DFT results

ordered Cs0.5K0.5PdF3 [Fm-3m, no. 225] by DFT-r2SCAN => heat of formation -2.13 eV per atom